Compound, Symmetry, Method, Result
monoclinic C3H9AlCl3P, No. 11, r2SCAN+rVV10, number of electrons in occupied 3p states per Cl atom 5.5; normalized first moment of the occupied Cl 3p projected density of states about the VBM -1.38 eV
tetragonal Sr2Au3Al4Sn, No. 115, DFT-r2SCAN, number of electrons in occupied 5d states per Au atom 9.6; barycentre of the filled part of the Au 5d band referenced to the Fermi energy -5.35 eV; number of electrons in occupied 3p states per Al atom 2.5; barycentre of the filled part of the Al 3p band referenced to the Fermi energy -3.00 eV; number of electrons in occupied 5s states per Sn atom 1.3; barycentre of the filled part of the Sn 5s band referenced to the Fermi energy -7.88 eV